Simulation summary

According to vdW-DF, a neutral Zn vacancy defect (VZn) (site 4 of 4) in ordered Hg0.2Zn0.8Te in Cm (30-atom simulation cell) (remark: doubtful) has a M_tot per cell of 0.218 μ_B and a max. atomic spin moment ms of 0.026 μ_B.

At the rev-vdW-DF2 level, a neutral H interstitial (H_i) in Ba2BiTaO6 in Pm (30-atom simulation cell) (remark: doubtful: the moment doesn't fit the electron count, so bands are partly filled on this k-mesh) shows a M_tot per cell of 0.666 μ_B and a max. atomic spin moment ms of 0.142 μ_B.

According to hybrid DFT (HSE06), a neutral O vacancy defect (VO) (4-fold site) in InMnO3 in P63/mmc (30-atom simulation cell) (remark: not the ground state) has a M_tot per cell of 24 μ_B and a max. atomic spin moment ms of 3.657 μ_B.

According to DFT-PBE, Cl at the O position (ClO) (2-fold site) in TiO2 in Pnma (sublattice concentration 1/16) (remark: doubtful) has a M_tot per cell of 0.184 μ_B and a max. atomic spin moment ms of 0.034 μ_B.

According to DFT (r2SCAN), the neutral Tl self-interstitial (Tl_i) in TlI in I4/mmm (32-atom supercell at +1% (001) epitaxial strain) (remark: doubtful) has a M_tot per cell of 0.245 μ_B and a max. atomic spin moment ms of 0.032 μ_B.

At the DFT-PBE level, P substituting for S in a sheet of WS2 (1 in 24) (remark: doubtful) shows a M_tot per cell of 0.380 μ_B and a max. atomic spin moment ms of 0.028 μ_B.

According to DFT-PBEsol, the neutral N self-interstitial (N_i) in ordered Ge1.5Si1.5N4 in R3 (28-atom simulation cell) has a M_tot per cell of 1 μ_B and a max. atomic spin moment ms of 0.168 μ_B.

According to DFT-PBE, a neutral K vacancy in KCuNb2O6 in R32 (40-atom cell) (remark: doubtful: the moment doesn't fit the electron count, so bands are partly filled on this k-mesh) has a M_tot per cell of 0.517 μ_B and a max. atomic spin moment ms of 0.182 μ_B.

At the DFT-PBEsol level, Bi at the Zr position (BiZr) in rutile-type ZrO2 in P42/mnm (sublattice concentration 1/8) (remark: doubtful) shows a M_tot per cell of 0.499 μ_B and a max. atomic spin moment ms of 0.060 μ_B.

According to DFT (r2SCAN), Mn at the Li position (MnLi) in LiHS in Pmc21 (12.5% Mn substitution) has a M_tot per cell of 4 μ_B and a max. atomic spin moment ms of 3.886 μ_B.

At the DFT-PBEsol level, a neutral Mg vacancy defect (VMg) in ordered Mg0.5Cd0.5S in P3m1 (36-atom simulation cell) (remark: doubtful: the moment doesn't fit the electron count, so bands are partly filled on this k-mesh) shows a M_tot per cell of 1.855 μ_B and a max. atomic spin moment ms of 0.207 μ_B.

At the DFT (LDA) level, a neutral In vacancy (site 1 of 2) in InGaP2 in P3m1 (32-atom cell) (remark: doubtful) shows a M_tot per cell of 0.459 μ_B and a max. atomic spin moment ms of 0.087 μ_B.

According to DFT-PBE, a neutral Ge vacancy (site 1 of 5) in Ge5Si7 in P3m1 (36-atom cell) (remark: doubtful: the moment doesn't fit the electron count, so bands are partly filled on this k-mesh) has a M_tot per cell of 0.737 μ_B and a max. atomic spin moment ms of 0.300 μ_B.

At the DFT (r2SCAN) level, Mn substituting for Cd (next to 3 S and 1 Se) in Cd2HgS2Se in P3m1 (1 in 8) shows a M_tot per cell of 5.001 μ_B and a max. atomic spin moment ms of 4.393 μ_B.

At the rev-vdW-DF2 level, Sn at the Cr position (SnCr) in InCrO2Cl2 in Pmm2 (sublattice concentration 1/4) shows a M_tot per cell of 8.001 μ_B and a max. atomic spin moment ms of 2.744 μ_B.

At the DFT (LDA) level, Ge substituting for Al (site 3 of 3) in Mg2GaAl3O8 in P1 (1 in 6) (remark: doubtful) shows a M_tot per cell of 0.059 μ_B and a max. atomic spin moment ms of 0.014 μ_B.

At the DFT-PBE level, a neutral Rb vacancy defect (VRb) in vacancy-ordered double perovskite Rb2PtCl6 (36-atom simulation cell) (remark: doubtful) shows a M_tot per cell of 0.999 μ_B.

According to DFT-PBE, Al at the Si position (AlSi) in thortveitite (Sc2Si2O7) in C2/m (sublattice concentration 1/6) has a M_tot per cell of 1 μ_B and a max. atomic spin moment ms of 0.317 μ_B.

At the DFT-PBEsol level, a neutral O vacancy defect (Va_O) (site 2 of 4) in Hf2TiVO8 in Cmm2 (24-atom simulation cell) shows a M_tot per cell of 4 μ_B.

At the DFT (r2SCAN) level, Fe at the Cd position (FeCd) in CdCr2S4 in I41/amd (sublattice concentration 1/4) shows a M_tot per cell of 28 μ_B and a max. atomic spin moment ms of 3.419 μ_B.

At the DFT-PBEsol level, a neutral Li vacancy (site 1 of 2) in Li2TaSbO6 in R3 (40-atom cell) shows a M_tot per cell of 0.994 μ_B and a max. atomic spin moment ms of 0.060 μ_B.

According to hybrid DFT (HSE06), Ru substituting for In (next to 1 As and 3 P) in In3P2As in P3m1 (1 in 12) (remark: doubtful) has a M_tot per cell of 0.500 μ_B and a max. atomic spin moment ms of 0.315 μ_B.

At the DFT-PBEsol level, a neutral Na vacancy in Na2SeO4 in Fddd (28-atom cell) shows a M_tot per cell of 0.999 μ_B and a max. atomic spin moment ms of 0.083 μ_B.

At the WC level, N at the S position (NS) in Cs4SnS4 in P-43m (sublattice concentration 1/16) shows a M_tot per cell of 1 μ_B and a max. atomic spin moment ms of 0.816 μ_B.